Relaxed structures from a DFT study of the reaction O-H* + O-Ga(OH)2* → (O)2Ga(OH)* + H2O (condensation; following O-H* + GaMe3 → O-GaMe2* + CH4 and then O-GaMe2* + H2O → O-GaMe(OH)* + CH4 and then O-GaMe(OH)* + H2O → O-Ga(OH)2* + CH4; the grafted Ga is bonded to one O and one OH of the surface) on hydroxylated monoclinic HfO2(-111), with 2.3 terminal OH and 2.3 bridging OH per nm²

They can include metastable forms and reference structures, such as a clean host or a free molecule. Learned potentials proposed many of the starting structures, and made any amorphous part.

A slab (GaH13Hf36O80), relaxed in r2SCAN+rVV10 with the first 45 atoms held:
130
Lattice="11.8704 0 0 -4.9449 11.0328 0 0 0 27.5" pbc="T T F"
H 5.751 0.775 6.004
H 0.148 4.439 6
H 6.411 8.122 6.001
O 6.536 0.742 6.556
O 0.933 4.409 6.553
O 7.196 8.091 6.554
H 7.313 2.317 6.789
H 1.708 5.995 6.787
H -3.897 9.674 6.787
O 7.827 3.063 7.194
O 2.221 6.74 7.193
O -3.384 10.418 7.194
O 10.59 0.437 7.717
O 4.985 4.115 7.717
O -0.62 7.793 7.717
O 4.18 0.523 7.891
O -1.425 4.201 7.891
O 4.84 7.878 7.891
O 1.743 1.992 8.309
Hf 9.5 2.307 8.263
O 8.008 5.67 8.308
Hf 3.895 5.984 8.263
O 2.403 9.348 8.307
Hf -1.71 9.662 8.263
Hf 6.26 0.164 8.485
O 8.253 0.694 8.528
Hf 3.756 2.563 8.468
Hf 0.655 3.841 8.484
O 2.648 4.372 8.528
Hf -1.849 6.241 8.467
Hf 6.92 7.519 8.484
O -2.957 8.05 8.527
Hf 4.416 9.918 8.467
Hf 0.508 0.409 8.787
Hf 6.774 4.087 8.787
Hf 1.168 7.764 8.787
O 5.817 2.116 9.188
O 0.213 5.793 9.187
O 6.478 9.47 9.187
O -0.556 2.245 9.378
O 5.71 5.923 9.378
O 0.104 9.6 9.378
O 8.502 3.201 9.728
O 2.897 6.879 9.728
O -2.708 10.556 9.728
O 3.698 2.759 10.435
O -1.909 6.444 10.432
O 4.364 10.121 10.434
O 6.614 0.161 10.795
O 1.004 3.819 10.787
O 7.275 7.505 10.788
O 0.204 0.298 10.937
O 6.472 3.971 10.94
O 0.861 7.657 10.942
Hf 5.487 1.975 11.294
Hf -0.114 5.657 11.293
Hf 6.157 9.331 11.296
Hf -0.273 2.271 11.547
Hf 5.996 5.954 11.545
O 4.223 0.414 11.614
O -1.382 4.088 11.615
O 4.889 7.767 11.618
Hf 0.392 9.638 11.581
O 9.614 1.681 11.673
Hf 8.514 3.5 11.745
O 4.022 5.354 11.67
Hf 2.905 7.174 11.749
O -1.582 9.037 11.691
Hf -2.692 10.85 11.759
Hf 8.363 0.107 11.982
Hf 2.753 3.798 11.976
Hf -2.85 7.474 11.984
O 2.441 9.153 12.334
O 1.761 1.789 12.359
O 8.034 5.47 12.351
O 7.228 1.953 12.54
O 1.63 5.631 12.489
O -3.967 9.313 12.506
O 4.553 2.995 12.848
O -1.065 6.674 12.839
O 5.215 10.362 12.845
O -0.309 2.509 13.583
O 5.981 6.197 13.577
O 0.393 9.911 13.604
O 8.799 3.522 13.91
O 3.206 7.185 13.912
O -2.393 10.891 13.966
O 2.413 3.671 14.056
O -3.192 7.327 14.078
O 3.1 11.02 14.083
Hf 1.461 1.682 14.508
Hf 7.734 5.364 14.509
Hf 2.121 9.025 14.5
Hf 7.586 1.936 14.742
O -0.018 5.047 14.728
O 6.261 8.741 14.719
O 5.606 1.398 14.843
Hf 4.486 3.228 14.804
Hf 1.979 5.596 14.792
Hf -1.115 6.879 14.802
Hf -3.614 9.28 14.803
Hf 5.157 10.553 14.809
O 0.232 0.094 15.012
Hf -1.267 3.466 15.042
O 6.516 3.769 15.009
Hf 5.004 7.147 15.033
O 0.896 7.412 14.959
Hf -0.61 10.814 15.17
O 4.053 5.24 15.414
O -1.554 8.883 15.392
O 9.598 1.58 15.453
O 3.228 1.745 15.561
O -2.348 5.33 15.575
O 3.943 9.006 15.564
O 1.179 9.934 16.045
O 0.402 2.711 16.104
O 6.684 6.393 16.097
H 0.919 3.463 16.499
H 7.198 7.143 16.499
O 1.686 5.014 16.725
O 7.956 8.705 16.731
O 7.321 1.458 16.871
O 4.46 0.195 17.342
H 8.166 1.496 17.336
H 2.479 4.981 17.266
H -3.131 8.681 17.286
Ga 1.387 11.008 17.493
H 3.995 0.997 17.597
O 2.145 10.649 19.058
H 1.851 9.825 19.453

A slab (GaH13Hf36O80), relaxed in r2SCAN+rVV10 with the first 45 atoms held:
130
Lattice="11.8704 0 0 -4.9449 11.0328 0 0 0 27.5" pbc="T T F"
H 5.751 0.775 6.004
H 0.148 4.439 6
H 6.411 8.122 6.001
O 6.536 0.742 6.556
O 0.933 4.409 6.553
O 7.196 8.091 6.554
H 7.313 2.317 6.789
H 1.708 5.995 6.787
H -3.897 9.674 6.787
O 7.827 3.063 7.194
O 2.221 6.74 7.193
O -3.384 10.418 7.194
O 10.59 0.437 7.717
O 4.985 4.115 7.717
O -0.62 7.793 7.717
O 4.18 0.523 7.891
O -1.425 4.201 7.891
O 4.84 7.878 7.891
O 1.743 1.992 8.309
Hf 9.5 2.307 8.263
O 8.008 5.67 8.308
Hf 3.895 5.984 8.263
O 2.403 9.348 8.307
Hf -1.71 9.662 8.263
Hf 6.26 0.164 8.485
O 8.253 0.694 8.528
Hf 3.756 2.563 8.468
Hf 0.655 3.841 8.484
O 2.648 4.372 8.528
Hf -1.849 6.241 8.467
Hf 6.92 7.519 8.484
O -2.957 8.05 8.527
Hf 4.416 9.918 8.467
Hf 0.508 0.409 8.787
Hf 6.774 4.087 8.787
Hf 1.168 7.764 8.787
O 5.817 2.116 9.188
O 0.213 5.793 9.187
O 6.478 9.47 9.187
O -0.556 2.245 9.378
O 5.71 5.923 9.378
O 0.104 9.6 9.378
O 8.502 3.201 9.728
O 2.897 6.879 9.728
O -2.708 10.556 9.728
O 3.697 2.758 10.435
O -1.91 6.443 10.432
O 4.364 10.12 10.433
O 6.613 0.161 10.794
O 1.003 3.82 10.787
O 7.275 7.504 10.788
O 0.204 0.298 10.937
O 6.472 3.971 10.94
O 0.861 7.657 10.942
Hf 5.486 1.976 11.293
Hf -0.114 5.658 11.293
Hf 6.158 9.331 11.295
Hf -0.273 2.271 11.547
Hf 5.996 5.954 11.546
O 4.222 0.414 11.613
O -1.382 4.088 11.616
O 4.89 7.766 11.617
Hf 0.392 9.638 11.582
O 9.613 1.681 11.67
Hf 8.515 3.5 11.745
O 4.022 5.354 11.669
Hf 2.905 7.175 11.749
O -1.582 9.037 11.69
Hf -2.692 10.85 11.759
Hf 8.363 0.106 11.98
Hf 2.753 3.799 11.976
Hf -2.849 7.474 11.985
O 2.442 9.153 12.333
O 1.76 1.789 12.36
O 8.034 5.47 12.352
O 7.227 1.953 12.54
O 1.63 5.631 12.489
O -3.966 9.313 12.506
O 4.552 2.996 12.848
O -1.065 6.674 12.84
O 5.217 10.362 12.842
O -0.314 2.503 13.584
O 5.98 6.195 13.578
O 0.396 9.914 13.604
O 8.799 3.519 13.911
O 3.206 7.186 13.913
O -2.393 10.892 13.967
O 2.411 3.671 14.054
O -3.193 7.326 14.079
O 3.103 11.021 14.08
Hf 1.461 1.682 14.508
Hf 7.734 5.363 14.51
Hf 2.121 9.025 14.501
Hf 7.579 1.934 14.736
O -0.02 5.044 14.724
O 6.262 8.74 14.717
O 5.604 1.4 14.839
Hf 4.482 3.23 14.804
Hf 1.978 5.596 14.793
Hf -1.115 6.879 14.803
Hf -3.612 9.28 14.804
Hf 5.16 10.551 14.804
O 0.232 0.093 15.015
Hf -1.267 3.466 15.042
O 6.516 3.768 15.014
Hf 5.004 7.147 15.034
O 0.895 7.411 14.955
Hf -0.608 10.815 15.172
O 4.053 5.24 15.413
O -1.554 8.883 15.389
O 9.594 1.578 15.467
O 3.227 1.746 15.561
O -2.349 5.328 15.575
O 3.946 9.009 15.563
O 1.181 9.934 16.044
O 0.399 2.71 16.105
O 6.684 6.393 16.098
H 0.918 3.463 16.499
H 7.197 7.143 16.5
O 1.681 5.005 16.72
O 7.957 8.707 16.732
O 7.34 1.432 16.874
H 8.237 1.434 17.235
O 4.472 0.202 17.335
H 2.463 4.989 17.277
H -3.131 8.681 17.289
Ga 1.39 10.981 17.51
H 4.005 0.997 17.605
O 1.974 10.417 19.089
H 2.6 11.006 19.514

A slab (GaH13Hf36O80), relaxed in r2SCAN+rVV10 with the first 45 atoms held:
130
Lattice="11.8704 0 0 -4.9449 11.0328 0 0 0 27.5" pbc="T T F"
H 5.751 0.775 6.004
H 0.148 4.439 6
H 6.411 8.122 6.001
O 6.536 0.742 6.556
O 0.933 4.409 6.553
O 7.196 8.091 6.554
H 7.313 2.317 6.789
H 1.708 5.995 6.787
H -3.897 9.674 6.787
O 7.827 3.063 7.194
O 2.221 6.74 7.193
O -3.384 10.418 7.194
O 10.59 0.437 7.717
O 4.985 4.115 7.717
O -0.62 7.793 7.717
O 4.18 0.523 7.891
O -1.425 4.201 7.891
O 4.84 7.878 7.891
O 1.743 1.992 8.309
Hf 9.5 2.307 8.263
O 8.008 5.67 8.308
Hf 3.895 5.984 8.263
O 2.403 9.348 8.307
Hf -1.71 9.662 8.263
Hf 6.26 0.164 8.485
O 8.253 0.694 8.528
Hf 3.756 2.563 8.468
Hf 0.655 3.841 8.484
O 2.648 4.372 8.528
Hf -1.849 6.241 8.467
Hf 6.92 7.519 8.484
O -2.957 8.05 8.527
Hf 4.416 9.918 8.467
Hf 0.508 0.409 8.787
Hf 6.774 4.087 8.787
Hf 1.168 7.764 8.787
O 5.817 2.116 9.188
O 0.213 5.793 9.187
O 6.478 9.47 9.187
O -0.556 2.245 9.378
O 5.71 5.923 9.378
O 0.104 9.6 9.378
O 8.502 3.201 9.728
O 2.897 6.879 9.728
O -2.708 10.556 9.728
O 3.698 2.758 10.435
O -1.909 6.444 10.432
O 4.364 10.121 10.434
O 6.614 0.161 10.795
O 1.004 3.82 10.786
O 7.275 7.505 10.788
O 0.204 0.298 10.937
O 6.472 3.971 10.94
O 0.861 7.657 10.942
Hf 5.487 1.975 11.294
Hf -0.114 5.658 11.293
Hf 6.156 9.331 11.296
Hf -0.273 2.271 11.546
Hf 5.997 5.954 11.545
O 4.223 0.414 11.614
O -1.382 4.089 11.614
O 4.889 7.767 11.617
Hf 0.392 9.638 11.581
O 9.614 1.681 11.672
Hf 8.515 3.5 11.745
O 4.022 5.354 11.67
Hf 2.905 7.175 11.749
O -1.583 9.037 11.69
Hf -2.692 10.85 11.759
Hf 8.363 0.106 11.982
Hf 2.753 3.798 11.976
Hf -2.85 7.474 11.984
O 2.441 9.153 12.334
O 1.761 1.789 12.359
O 8.034 5.47 12.351
O 7.228 1.953 12.54
O 1.63 5.631 12.489
O -3.967 9.313 12.506
O 4.553 2.994 12.848
O -1.065 6.674 12.839
O 5.216 10.362 12.844
O -0.309 2.509 13.582
O 5.981 6.198 13.577
O 0.394 9.911 13.604
O 8.8 3.522 13.91
O 3.206 7.185 13.913
O -2.393 10.891 13.966
O 2.413 3.671 14.055
O -3.192 7.327 14.078
O 3.1 11.02 14.083
Hf 1.461 1.682 14.508
Hf 7.734 5.364 14.509
Hf 2.121 9.025 14.501
Hf 7.586 1.936 14.742
O -0.018 5.047 14.728
O 6.261 8.741 14.719
O 5.606 1.397 14.843
Hf 4.486 3.229 14.804
Hf 1.979 5.596 14.792
Hf -1.115 6.879 14.802
Hf -3.614 9.28 14.803
Hf 5.157 10.553 14.809
O 0.232 0.094 15.012
Hf -1.267 3.466 15.042
O 6.517 3.769 15.008
Hf 5.004 7.147 15.033
O 0.896 7.412 14.959
Hf -0.61 10.813 15.169
O 4.054 5.24 15.413
O -1.554 8.883 15.391
O 9.598 1.58 15.453
O 3.228 1.745 15.561
O -2.348 5.33 15.575
O 3.944 9.006 15.563
O 1.179 9.935 16.046
O 0.401 2.711 16.104
O 6.684 6.393 16.097
H 0.919 3.462 16.499
H 7.197 7.143 16.5
O 1.688 5.011 16.725
O 7.956 8.705 16.73
O 7.321 1.457 16.87
O 4.457 0.194 17.342
H 8.164 1.498 17.338
H 2.484 4.975 17.262
H -3.131 8.681 17.286
Ga 1.385 11.011 17.494
H 3.992 0.997 17.594
O 2.143 10.662 19.061
H 1.808 9.873 19.493

A slab (GaH11Hf36O79), relaxed in r2SCAN+rVV10 with the first 45 atoms held:
127
Lattice="11.8704 0 0 -4.9449 11.0328 0 0 0 27.5" pbc="T T F"
H 5.751 0.775 6.004
H 0.148 4.439 6
H 6.411 8.122 6.001
O 6.536 0.742 6.556
O 0.933 4.409 6.553
O 7.196 8.091 6.554
H 7.313 2.317 6.789
H 1.708 5.995 6.787
H -3.897 9.674 6.787
O 7.827 3.063 7.194
O 2.221 6.74 7.193
O -3.384 10.418 7.194
O 10.59 0.437 7.717
O 4.985 4.115 7.717
O -0.62 7.793 7.717
O 4.18 0.523 7.891
O -1.425 4.201 7.891
O 4.84 7.878 7.891
O 1.743 1.992 8.309
Hf 9.5 2.307 8.263
O 8.008 5.67 8.308
Hf 3.895 5.984 8.263
O 2.403 9.348 8.307
Hf -1.71 9.662 8.263
Hf 6.26 0.164 8.485
O 8.253 0.694 8.528
Hf 3.756 2.563 8.468
Hf 0.655 3.841 8.484
O 2.648 4.372 8.528
Hf -1.849 6.241 8.467
Hf 6.92 7.519 8.484
O -2.957 8.05 8.527
Hf 4.416 9.918 8.467
Hf 0.508 0.409 8.787
Hf 6.774 4.087 8.787
Hf 1.168 7.764 8.787
O 5.817 2.116 9.188
O 0.213 5.793 9.187
O 6.478 9.47 9.187
O -0.556 2.245 9.378
O 5.71 5.923 9.378
O 0.104 9.6 9.378
O 8.502 3.201 9.728
O 2.897 6.879 9.728
O -2.708 10.556 9.728
O 3.708 2.768 10.437
O -1.904 6.453 10.43
O 4.358 10.131 10.436
O 6.618 0.156 10.794
O 1.013 3.822 10.786
O 7.272 7.505 10.782
O 0.203 0.3 10.937
O 6.47 3.971 10.942
O 0.866 7.662 10.942
Hf 5.499 1.971 11.294
Hf -0.112 5.656 11.291
Hf 6.147 9.333 11.293
Hf -0.271 2.278 11.541
Hf 5.998 5.955 11.544
O 4.223 0.411 11.6
O -1.386 4.092 11.589
O 4.883 7.767 11.609
Hf 0.393 9.64 11.573
O 9.621 1.685 11.69
Hf 8.51 3.497 11.75
O 4.026 5.35 11.691
O -1.58 9.035 11.694
Hf -2.695 10.846 11.749
Hf 2.904 7.18 11.755
Hf 8.357 0.119 12.002
Hf 2.757 3.793 11.978
Hf -2.852 7.474 11.977
O 8.035 5.474 12.344
O 1.776 1.784 12.35
O 2.429 9.16 12.36
O 7.229 1.952 12.54
O 1.631 5.634 12.488
O -3.975 9.307 12.495
O -1.064 6.67 12.839
O 5.202 10.356 12.847
O 4.558 2.947 12.87
O -0.254 2.585 13.558
O 5.993 6.22 13.572
O 0.378 9.943 13.606
O 8.834 3.559 13.917
O 3.211 7.187 13.918
O -2.409 10.862 13.939
O 8.037 0.004 14.117
O 2.43 3.683 14.058
O -3.18 7.335 14.074
Hf 1.459 1.689 14.49
Hf 7.744 5.375 14.503
Hf 2.123 9.049 14.533
O 0.005 5.075 14.73
O 6.258 8.737 14.711
Hf 7.698 1.974 14.827
Hf 4.5 3.237 14.811
Hf 1.995 5.609 14.787
Hf -1.105 6.876 14.8
Hf -3.645 9.272 14.796
Hf 5.156 10.562 14.809
O 6.521 3.778 14.944
O 0.242 0.094 14.988
Hf -1.232 3.49 15.042
Hf 5.008 7.148 15.034
O 0.898 7.437 14.962
O 5.643 1.376 15.057
Hf -0.687 10.738 15.133
O 9.736 1.578 15.309
O 4.073 5.23 15.411
O -1.568 8.887 15.423
O 3.229 1.717 15.519
O -2.329 5.348 15.577
O 3.948 9.001 15.566
O 0.437 2.723 16.094
O 6.688 6.389 16.097
O 1.167 9.958 16.08
H 0.957 3.471 16.491
H 7.198 7.136 16.508
O 1.709 5.028 16.721
O 7.941 8.709 16.728
O 7.593 1.632 16.843
Ga 6.223 0.558 16.887
H 2.493 5.008 17.274
H -3.149 8.687 17.289
O 4.454 0.285 17.384
H 3.916 1.076 17.509
